When CuBe2GaSe4 (I-42m) is calculated with DFT (r2SCAN), the static dielectric constant is 9.2.
When scandium(III) telluride (Immm) (300 K) is calculated with r²SCAN+rVV10, the intragranular κ_lat along the a axis (grain size 100 nm) is 3.9 W m⁻¹ K⁻¹, the b-axis κph within one 100 nm crystallite is 4.5 W m⁻¹ K⁻¹ and the phonon thermal conductivity in the c direction inside one 100 nm grain is 1.6 W m⁻¹ K⁻¹.
When holmium scandate (Pnma) (300 K) is calculated with DFT (r2SCAN), the ω at 50% κph accumulation is 58 1/cm and the ω at 90% κph accumulation is 312 1/cm.
We ran DFT (r2SCAN) on EuB2O4 (Pbcn) and found that its root-mean-square displacement of europium atoms along a at 298 K is 0.085 Å, its rms vibrational amplitude of Eu in the b direction at 298 K is 0.084 Å, its rms thermal displacement of Eu atoms parallel to c at 298 K is 0.097 Å, its root-mean-square displacement of boron atoms along a at 298 K is 0.078 Å, its rms vibrational amplitude of B in the b direction at 298 K is 0.071 Å and its rms thermal displacement of B atoms parallel to c at 298 K is 0.123 Å.
When p-type transport in Ba2ZnSbN (P21/m) is calculated with HSE06 + spin-orbit coupling, the Seebeck coefficient at 300 K and a carrier concentration of 1e+18 cm⁻³ is 458 uV/K, the Seebeck coefficient at 300 K and a carrier concentration of 1e+19 cm⁻³ is 265 uV/K, the Seebeck coefficient at 300 K and a carrier concentration of 1e+20 cm⁻³ is 101 uV/K and the Seebeck coefficient at 300 K and a carrier concentration of 1e+21 cm⁻³ is 13 uV/K.
We ran PBEsol on HSE06 bands + spin-orbit coupling on p-type transport in B3 aluminum phosphide (remark: The power factor isn't converged with the carriers' mesh of wavevectors) and found that its m*_DOS (all valleys, 300 K) is 1.6 mₑ, its effective density of states (300 K) is 4.9 ×10¹⁹ per cm³, its model-predicted Seebeck coefficient α at a doping level of 1e18 cm⁻³ and T = 300 K is 520 uV/K, its highest model-predicted power factor (PF) at 300 K is 30 μW/(cm K²), its high-frequency relative permittivity is 7.30 and its εs is 9.5.
We ran DFT (r2SCAN) on Zn2P2S7 (C2) and found that its elastic stiffness C11 is 65.1 GPa, its elastic stiffness C12 is 23.2 GPa, its elastic stiffness C13 is 9.5 GPa, its elastic stiffness C22 is 47.9 GPa, its elastic stiffness C23 is 11.1 GPa and its elastic stiffness C33 is 95.1 GPa.
When Na3Ca3GaP4 (P63mc) (600 K) is calculated with DFT (r2SCAN), the intragranular κ_lat along the a axis (grain size 100 nm) is 0.97 W m⁻¹ K⁻¹, the b-axis κph within one 100 nm crystallite is 0.97 W m⁻¹ K⁻¹ and the phonon thermal conductivity in the c direction inside one 100 nm grain is 0.99 W m⁻¹ K⁻¹.
We ran DFT (r2SCAN) on MgCd7O8 (P3m1) and found that its rms atomic displacement of magnesium per Cartesian direction at 0 K is 0.052 Å, its rms atomic displacement of cadmium per Cartesian direction at 0 K is 0.043 Å and its rms atomic displacement of oxygen per Cartesian direction at 0 K is 0.059 Å.
We ran DFT (r2SCAN) on CaZnSbF (P4/nmm) and found that its rms atomic displacement of calcium per Cartesian direction at 298 K is 0.120 Å, its rms atomic displacement of zinc per Cartesian direction at 298 K is 0.133 Å, its rms atomic displacement of antimony per Cartesian direction at 298 K is 0.116 Å and its rms atomic displacement of fluorine per Cartesian direction at 298 K is 0.116 Å.
We ran r²SCAN + spin-orbit coupling on p-type transport in LaBiO4 (I41/a) and found that its Seebeck coefficient at 900 K and a carrier concentration of 1e+18 cm⁻³ is 862 uV/K, its Seebeck coefficient at 900 K and a carrier concentration of 1e+19 cm⁻³ is 668 uV/K, its Seebeck coefficient at 900 K and a carrier concentration of 1e+20 cm⁻³ is 470 uV/K and its Seebeck coefficient at 900 K and a carrier concentration of 1e+21 cm⁻³ is 273 uV/K.
When Ca3ZnAl4O10 (Pca21) is calculated with DFT (r2SCAN) (remark: signs depend on the cell's orientation), the Pockels tensor component r33 (electronic part) is 0.01 pm/V, the Pockels tensor component r51 (electronic part) is -0.01 pm/V, the Pockels tensor component r13 (electronic part) is -0.01 pm/V, the Pockels tensor component r23 (electronic part) is -0.04 pm/V and the Pockels tensor component r42 (electronic part) is -0.04 pm/V.
When Na2PtC2 (P-3m1) is calculated with DFT (r2SCAN), the static dielectric constant is 13.2.
We ran HSE06 + spin-orbit coupling on holes in La3WO6(BO3) (P63) (remark: The holes are so heavy that they may hop rather than move in bands, which the calculation assumes) and found that its largest ratio of power factor to scattering time at 300 K is 9.1 ×10¹⁰ W/(m K² s), its largest ratio of power factor to scattering time at 600 K is 11 ×10¹⁰ W/(m K² s) and its largest ratio of power factor to scattering time at 900 K is 10 ×10¹⁰ W/(m K² s).
We ran DFT (r2SCAN) on MgZnTe2 (P3m1) and found that its no is 2.518 and its nc is 2.483.
We ran r²SCAN+rVV10 on MnNb2S6 (C2/m) (remark: without LO-TO splitting) and found that its highest-frequency Γ mode without LO–TO splitting is 417 1/cm.
When MnGeTeO6 (P-31c) is calculated with r²SCAN+U, the mean phonon frequency ⟨ω⟩ for Mn atoms is 165 1/cm, the mean phonon frequency ⟨ω⟩ for Ge atoms is 283 1/cm, the mean phonon frequency ⟨ω⟩ for Te atoms is 261 1/cm and the mean phonon frequency ⟨ω⟩ for O atoms is 491 1/cm.
When L21 Co2MnSb is calculated with DFT (r2SCAN), the phonon free energy Fph(50 K) is 36 meV atom⁻¹, the phonon free energy Fph(100 K) is 33 meV atom⁻¹, the phonon free energy Fph(200 K) is 19 meV atom⁻¹, the phonon free energy Fph(298 K) is -6 meV atom⁻¹, the phonon free energy Fph(600 K) is -125 meV atom⁻¹ and the phonon free energy Fph(1000 K) is -343 meV atom⁻¹.
When β-RhBi2 is calculated with r²SCAN + spin-orbit coupling (remark: The undoped crystal's own electrons and holes change the coefficient by 10 μV/K or more up to 10²¹ per cm³ at 300 K, up to 10²¹ at 600 K and up to 10²¹ at 900 K, and the second set's often at heavier doping and lower temperature too. Those values hang on the overlap, and on giving electrons and holes the same relaxation time. HSE06 gives these bands no gap), the undoped Seebeck coefficient at 300 K in the density-of-states scattering model is -4 uV/K, the undoped Seebeck coefficient at 600 K in the density-of-states scattering model is -6 uV/K and the undoped Seebeck coefficient at 900 K in the density-of-states scattering model is -5 uV/K.
When SnSO4 (Pnma) is calculated with r²SCAN+rVV10, the root-mean-square displacement of tin atoms along a at 298 K is 0.131 Å, the rms vibrational amplitude of Sn in the b direction at 298 K is 0.131 Å, the rms thermal displacement of Sn atoms parallel to c at 298 K is 0.143 Å, the root-mean-square displacement of sulfur atoms along a at 298 K is 0.117 Å, the rms vibrational amplitude of S in the b direction at 298 K is 0.102 Å and the rms thermal displacement of S atoms parallel to c at 298 K is 0.116 Å.
When YPtGe2 (Immm) is calculated with HSE06 + spin-orbit coupling, the electrical conductivity per relaxation time σ/τ of the undoped material at 300 K is 230 ×10¹⁸ per Ω m s, the electrical conductivity per relaxation time σ/τ of the undoped material at 600 K is 230 ×10¹⁸ per Ω m s and the electrical conductivity per relaxation time σ/τ of the undoped material at 900 K is 230 ×10¹⁸ per Ω m s.
We ran DFT (r2SCAN) on magnesium hafnate (R-3) (300 K) and found that its lattice contribution to the thermal conductivity is 9.0 W m⁻¹ K⁻¹, its kL (no isotope scattering) is 9.1 W m⁻¹ K⁻¹, its κph with boundary scattering for 100 nm grains is 4.8 W m⁻¹ K⁻¹, its lattice thermal diffusivity is 3.3 mm²/s, its CV is 2.76 MJ/(m³ K) and its specific-heat-weighted anharmonic phonon linewidth in percent of frequency is 1.7.
When dimolybdenum nitride (I41/amd) is calculated with DFT (r2SCAN) (remark: has imaginary modes), the lowest phonon frequency ω_min (imaginary shown as negative) is -56 1/cm and the phonon cut-off frequency ν_max is 630 1/cm.
When p-type transport in FeSn2(CN)6 (P-3) is calculated with r²SCAN + spin-orbit coupling, the Seebeck coefficient at 300 K and a carrier concentration of 1e+18 cm⁻³ is 657 uV/K, the Seebeck coefficient at 300 K and a carrier concentration of 1e+19 cm⁻³ is 459 uV/K, the Seebeck coefficient at 300 K and a carrier concentration of 1e+20 cm⁻³ is 272 uV/K and the Seebeck coefficient at 300 K and a carrier concentration of 1e+21 cm⁻³ is 135 uV/K.